Simulation summary

transition-state theory on HSE06-D3(BJ)//r2SCAN+rVV10 with a CCSD(T) cluster correction run on Si(110), with one H on each top Si atom, etch step (*Si)Si(OH)3 + H2O(g) + H2O(g) → *SiH + H2O(g) + Si(OH)4(g) (H2O breaking the last Si-Si back bond, with a second H2O as the proton's relay; once the site has reacted with 2 H2O), 1.25 nm² cell (remark: r2SCAN+rVV10 missed its lab check on barriers; a lower path may exist; in some methods the barrier is that of a needless saddle; the relay never takes the proton; this method's largest rise lies between other states) finished: log10 of the rate constant of crossing the barrier in s⁻¹ (from the adsorbed state, 25 °C) = -10.8, log10 of the rate constant of crossing the barrier in s⁻¹ (from the adsorbed state, 250 °C) = -1.0, log10 of the rate constant of crossing the barrier in s⁻¹ (from the adsorbed state, 600 °C) = 4.2